DFT results

Au6PdSn in P-6m2, aluminum atom occupying a tin lattice site, on 1 of 6 sublattice sites by DFT-r2SCAN -> energy of substitution -0.84 eV
BLa2Pd6 in P-3m1, (0001) surface, film 21.2 angstroms in thickness by DFT-PBEsol -> workfunction 3.96 eV
Cr2LaP2 in I4/mmm by DFT-r2SCAN (remark: doubtful; without LO-TO splitting) -> highest Γ-point phonon frequency 378 1/cm
Ge4Rh6Zr in P-6m2, tin atom occupying a germanium lattice site (6-fold site), 25% Sn-doped by DFT-r2SCAN -> unit-cell edge length a 7.254 Å, lattice parameter c 3.770 Å, average distance from the impurity site to the 6 nearest atoms 2.640 Å, per-atom volume change ΔV/V_0 4.862 %
IrPdRh6 in P4/mmm by vdW-DF3-opt1 -> average DOS within approximately ±0.4 eV of the Fermi level 1.331 states/eV per atom
CsRbSnI6 in F-43m, Ga substituting for Sn, 1 in 4 by SevenNet-0 (machine-learned potential) -> energy of substitution 0.34 eV
As3In8P4Sb in Cm, cadmium atom occupying an indium lattice site (site 7 of 8), on 1 of 16 sublattice sites by TM (remark: doubtful: it includes the strain energy of another functional's geometry) -> energy of substitution 0.62 eV
CdF12MgSn2 in I4/mmm by DFT-r2SCAN (remark: doubtful: the cell and its end members may not have kept one structure) -> excess enthalpy over a mechanical mixture of P4/mmm MgSnF6 and P4/mmm CdSnF6 -11.44 meV/atom
Al2As5GaIn2 in Imm2 by HISS+SOC -> computed band gap 1.63 eV
AgLa2Mg4Pt in Amm2 by rMGGAC -> average DOS within approximately ±0.2 eV of the Fermi level 0.470 states/eV per atom
rhombohedral Bi2Te3 in R-3m, iodine atom occupying a tellurium lattice site (3-fold site), on 1 of 21 sublattice sites by DFT (LDA) (remark: doubtful: it includes the strain energy of another functional's geometry) -> energy of substitution -0.46 eV
GaNOZn in Pmc21 by DFT-HSE06 -> E_form -1.04 eV/atom
Ru3PdAl4 in Pmmm, neutral Ru-on-Al antisite (next to 6 Al and 8 Ru), 32-atom cell by DFT-r2SCAN -> average DOS within approximately ±0.4 eV of the Fermi level 0.498 states/eV per atom
O3RuSr in Imma by SCAN -> magnetic moment 0.00 μB/atom [measured: O3RuSr (orthorhombic perovskite, Pnma): saturation moment per atom = 0.28 μB]
AsP5 in Cm, nanosheet, 2 monolayers by r²SCAN+rVV10 -> CBM effective mass 0.20 m_0
Cd3InO6Sc in R3m, lead atom occupying an indium lattice site, on 1 of 4 sublattice sites by SCAN+rVV10 (remark: doubtful: it includes the strain energy of another functional's geometry) -> energy of substitution 2.06 eV